First-principles data

r2SCAN+rVV10 gives Na2 Sb1 Sc1 Se4 [No. 10] a computed least direct gap of 1.58 eV and a computed band gap with spin-orbit coupling of 1.47 eV.
HSE06 predicts that Ta3V(PO4)6 [P1] has a computed least direct gap of 3.41 eV and a computed band gap with spin-orbit coupling of 3.40 eV.
r2SCAN+rVV10 predicts that BaLaAuSe3 [Cmcm] has a computed least direct gap of 1.76 eV and a computed band gap with spin-orbit coupling of 1.68 eV.
r2SCAN+rVV10 predicts that Ba1 Bi1 F1 Se2 [No. 129] has a computed least direct gap of 0.86 eV and a computed band gap with spin-orbit coupling of 0.40 eV.
HSE06 predicts that I6 Na3 Pu1 [No. 5] has a computed least direct gap of 3.00 eV.
r2SCAN gives LaNiSb [F-43m] a computed least direct gap of 1.08 eV and a computed band gap with spin-orbit coupling of 0.54 eV.
HSE06 predicts that Hf2 N2 O1 [No. 12] has a computed least direct gap of 3.40 eV, a computed band gap with spin-orbit coupling of 3.11 eV and a computed least direct gap with spin-orbit coupling of 3.40 eV.
r2SCAN gives Ba2 F2 O2 Zn1 [No. 139] a computed least direct gap of 3.10 eV.
HSE06 gives Er1 O10 Pa4 [No. 87] (remark: 4f levels left out) a computed least direct gap of 0.33 eV.
HSE06 gives F13 Hf2 Li5 [No. 12] a computed least direct gap of 9.32 eV, a computed band gap with spin-orbit coupling of 9.30 eV and a computed least direct gap with spin-orbit coupling of 9.30 eV.
HSE06 gives La2 Ni1 O6 Rh1 [No. 14] a computed least direct gap of 1.65 eV.
HSE06 gives C18H28N4O2S2Si [No. 2] a computed least direct gap of 4.01 eV and a computed band gap with spin-orbit coupling of 3.94 eV.
HSE06 predicts that Cs1 Np1 Se3 Sn1 [No. 11] has a computed least direct gap of 1.25 eV.
HSE06 gives Ag2 Cs1 K3 Sb2 [No. 6] a computed least direct gap of 1.67 eV, a computed band gap with spin-orbit coupling of 1.55 eV and a computed least direct gap with spin-orbit coupling of 1.63 eV.
r2SCAN gives CsRb2MgF5 [Immm] a computed least direct gap of 6.61 eV.
HSE06 predicts that Br2 I4 Rb2 Th1 [No. 12] has a computed least direct gap of 3.99 eV, a computed band gap with spin-orbit coupling of 3.86 eV and a computed least direct gap with spin-orbit coupling of 3.86 eV.
HSE06 gives As2 Ba1 Ga2 O7 [No. 155] a computed least direct gap of 5.55 eV and a computed band gap with spin-orbit coupling of 5.40 eV.
HSE06 predicts that Mg1 Nb4 Se8 [No. 12] has a computed least direct gap of 0.28 eV.
HSE06 predicts that Li2CN2 [I4/mmm] has a computed least direct gap of 4.89 eV and a computed band gap with spin-orbit coupling of 4.88 eV.
HSE06 predicts that Cs2 F5 Sb1 [No. 63] has a computed least direct gap of 6.23 eV, a computed band gap with spin-orbit coupling of 6.14 eV and a computed least direct gap with spin-orbit coupling of 6.21 eV.
HSE06 gives Li1 Pu2 Rb3 Se6 [No. 12] a computed least direct gap of 1.30 eV.
HSE06 gives Co2 F7 K1 Tl2 [No. 5] a computed least direct gap of 4.24 eV and a computed band gap with spin-orbit coupling of 4.04 eV.
r2SCAN+rVV10 gives Br8 Na2 Sr1 Th1 [No. 10] a computed least direct gap of 3.55 eV and a computed band gap with spin-orbit coupling of 3.37 eV.
r2SCAN+rVV10 gives RbCuGa2Br8 [P-3] a computed least direct gap of 1.79 eV.
r2SCAN predicts that K3 Na1 O6 Pu2 [No. 12] has a computed least direct gap of 0.79 eV and a computed band gap with spin-orbit coupling of 0.74 eV.
HSE06 predicts that C7H7N5 [P21/c] has a computed least direct gap of 3.53 eV and a computed band gap with spin-orbit coupling of 3.48 eV.
HSE06 gives La2 Se3 [No. 167] a computed least direct gap of 3.22 eV and a computed band gap with spin-orbit coupling of 3.04 eV. In the lab, La2 Se3 (I-43d) shows a band gap of 2.3 eV.
r2SCAN+rVV10 predicts that Br2 Na1 Rb1 [No. 166] has a computed least direct gap of 4.75 eV.
HSE06 predicts that Al2 Ba1 Te4 [No. 125] has a computed least direct gap of 2.26 eV, a computed band gap with spin-orbit coupling of 2.00 eV and a computed least direct gap with spin-orbit coupling of 2.00 eV.
HSE06 gives Hg1 Mn4 S8 [No. 2] a computed least direct gap of 0.97 eV.
HSE06 gives NaTlS2 [R-3m] a computed least direct gap of 1.72 eV, a computed band gap with spin-orbit coupling of 1.53 eV and a computed least direct gap with spin-orbit coupling of 1.72 eV.
HSE06 predicts that Nb1 O5 V1 [No. 129] has a computed least direct gap of 3.08 eV and a computed band gap with spin-orbit coupling of 3.08 eV.